{"formula": "orthorhombic Y2O3 (yttrium sesquioxide)", "sg": "Pbcn, orthorhombic", "xc": "r²SCAN+rVV10", "polycrystalline shear modulus in the Voigt-Reuss-Hill approximation [GPa]": 71.90, "Hill-averaged Young's modulus [GPa]": 187.7, "measured": "Y2O3 (Ia-3): shear modulus = 67 GPa; Y2O3 (cubic, Ia-3): Young's modulus = 173 GPa"}
{"formula": "tetragonal CSi9", "sg": "I-4m2, tetragonal", "xc": "PBE", "polycrystalline shear modulus in the Voigt-Reuss-Hill approximation [GPa]": 66.37, "Hill-averaged Young's modulus [GPa]": 162.7, "elastic stiffness constant C11 [GPa]": 186.9, "elastic stiffness constant C12 [GPa]": 44.08, "elastic stiffness constant C13 [GPa]": 63.87, "elastic stiffness constant C33 [GPa]": 171.8}
{"formula": "trigonal ordered Ta0.5Nb0.5C", "sg": "P3m1, trigonal", "xc": "PET-OMAD-S (machine-learned potential)", "polycrystalline shear modulus in the Voigt-Reuss-Hill approximation [GPa]": 144.3, "Hill-averaged Young's modulus [GPa]": 371.0, "elastic stiffness constant C11 [GPa]": 473.5, "elastic stiffness constant C12 [GPa]": 175.8, "elastic stiffness constant C13 [GPa]": 217.9, "elastic stiffness constant C33 [GPa]": 424.1}
{"formula": "tetragonal K4HF3", "sg": "P4/mmm, tetragonal", "xc": "SevenNet-0 (machine-learned potential)", "polycrystalline shear modulus in the Voigt-Reuss-Hill approximation [GPa]": 13.01, "Hill-averaged Young's modulus [GPa]": 32.86, "elastic stiffness constant C11 [GPa]": 39.68, "elastic stiffness constant C12 [GPa]": 17.58, "elastic stiffness constant C13 [GPa]": 12.30, "elastic stiffness constant C33 [GPa]": 43.95}
{"formula": "tetragonal BaNbSb2 (barium niobium antimonide)", "sg": "I4/mmm, tetragonal", "xc": "PBEsol", "polycrystalline shear modulus in the Voigt-Reuss-Hill approximation [GPa]": 30.23, "Hill-averaged Young's modulus [GPa]": 77.43, "elastic stiffness constant C11 [GPa]": 93.51, "elastic stiffness constant C12 [GPa]": 65.15, "elastic stiffness constant C13 [GPa]": 33.76, "elastic stiffness constant C33 [GPa]": 85.61}
{"formula": "orthorhombic Ta2WC3 (tantalum tungsten carbide)", "sg": "Cmcm, orthorhombic", "xc": "PET-OMat-S (machine-learned potential)", "polycrystalline shear modulus in the Voigt-Reuss-Hill approximation [GPa]": 182.6, "Hill-averaged Young's modulus [GPa]": 461.0}
{"formula": "In2GaP2Sb", "sg": "P3m1", "xc": "PBEsol", "polycrystalline shear modulus in the Voigt-Reuss-Hill approximation [GPa]": 31.65, "Hill-averaged Young's modulus [GPa]": 80.94, "elastic stiffness constant C11 [GPa]": 110.2, "elastic stiffness constant C12 [GPa]": 40.42, "elastic stiffness constant C13 [GPa]": 32.39, "elastic stiffness constant C33 [GPa]": 117.8}
{"formula": "orthorhombic intermetallic TiMo6", "sg": "Fmmm, orthorhombic", "xc": "SevenNet-l3i5 (machine-learned potential)", "polycrystalline shear modulus in the Voigt-Reuss-Hill approximation [GPa]": 37.66, "Hill-averaged Young's modulus [GPa]": 107.3, "ν_H": 0.425, "polycrystalline longitudinal sound velocity [km s⁻¹]": 5.581, "speed of sound (shear waves, polycrystal) [km s⁻¹]": 2.015, "θ_D from elastic constants [K]": 270.7}
{"formula": "tetragonal ordered Sn0.125Si0.875", "sg": "P-4m2, tetragonal", "case": "same cell size and shape as GeSi7", "xc": "PBE", "polycrystalline shear modulus in the Voigt-Reuss-Hill approximation [GPa]": 54.32, "Hill-averaged Young's modulus [GPa]": 138.5, "elastic stiffness constant C11 [GPa]": 185.8, "elastic stiffness constant C12 [GPa]": 47.08, "elastic stiffness constant C13 [GPa]": 75.51}
{"formula": "orthorhombic intermetallic CoNi7Al8", "sg": "Pmmm, orthorhombic", "xc": "EAM (force field)", "polycrystalline shear modulus in the Voigt-Reuss-Hill approximation [GPa]": 72.46, "Hill-averaged Young's modulus [GPa]": 189.2, "ν_H": 0.306, "polycrystalline longitudinal sound velocity [km s⁻¹]": 6.449, "speed of sound (shear waves, polycrystal) [km s⁻¹]": 3.411, "θ_D from elastic constants [K]": 504.0}
{"formula": "monoclinic intermetallic Ag4CuNiSn2", "sg": "Pm, monoclinic", "xc": "PET-OMat-S (machine-learned potential)", "polycrystalline shear modulus in the Voigt-Reuss-Hill approximation [GPa]": 20.40, "Hill-averaged Young's modulus [GPa]": 56.50}
{"formula": "tetragonal NaAu2N (sodium gold nitride)", "sg": "P4/mmm, tetragonal", "xc": "PBEsol", "remark": "doubtful", "polycrystalline shear modulus in the Voigt-Reuss-Hill approximation [GPa]": 22.10, "Hill-averaged Young's modulus [GPa]": 59.78, "elastic stiffness constant C11 [GPa]": 220.0, "elastic stiffness constant C12 [GPa]": 93.01, "elastic stiffness constant C13 [GPa]": 9.62, "elastic stiffness constant C33 [GPa]": 72.19}